Fe7Pt6 (R-3m); r²SCAN; electrons per atom (filled shells, Fe 3d) 6.7; band centre from the Fermi level (filled shells, Fe 3d) -2.85 eV; electrons per atom (filled shells, Pt 5d) 9.1; band centre from the Fermi level (filled shells, Pt 5d) -3.40 eV
Cr4GaC2As (P-6m2); r²SCAN; mean Bader charge (Cr) 1.10 e; mean Bader charge (Ga) -0.45 e; mean Bader charge (C) -1.58 e; mean Bader charge (As) -0.79 e
ZrAgAl (Pnma); r²SCAN; volume 18.6 Å³ per atom
Sr3RhSn2 (Pnma, no. 62); r²SCAN; volume 32.9 Å³ per atom